Within GGA-PBEsol, BeAg2SiTe4 (I-4) is found to have a C13 of 44.80 GPa, a C33 of 66.29 GPa, a C44 of 27.53 GPa, a ν_VRH of 0.327, a longitudinal wave speed cL in a polycrystal of 3.744 km/s and a vt (polycrystal) of 1.897 km/s.

Mg2SeTe (#156) was studied in GGA-PBEsol (remark: without LO-TO splitting), where its maximum zone-center phonon frequency (no LO-TO splitting) equals 292 cm-1.

OSe5Zn6 (#6) was studied in SOGGA (remark: doubtful: the gap is so narrow that the bands may be crossed or inverted), where its calculated electronic band gap equals 0.1 eV.

Within GGA-PBEsol, CdCs3H5 (#140) is found to have a calculated electronic band gap of 2.4 eV.

Within MS1, BiO8Sb3 (#5) (+2% biaxial strain parallel to (001)) is found to have a strain energy of 6.794 meV per atom and an average in-plane stress (tensile positive) of 4.243 GPa.

MgPdTe (F-43m) was studied in r2SCAN-L, where its D(E) averaged from about 0.2 eV below to about 0.2 eV above EF equals 0.056 states/eV per atom.

AsKS2 (#164) was studied in HSE06, where its atomic volume equals 23 Å^3/atom.

BaAuO2 (P63/mmc) (+1.12% shear strain between [0001] and [11-20]) was studied in HSE06, where its calculated electronic band gap equals 0.0 eV.